Computed values

As2CuGa3Te2 in P-4m2 was studied in DFT (LDA), where its formation energy equals -0.3 eV atom⁻¹.
RhRuSi2Sr2 in P-4m2 was studied in r²SCAN+rVV10 (remark: doubtful: it includes the strain energy of another functional's geometry), where its formation energy equals -0.7 eV atom⁻¹.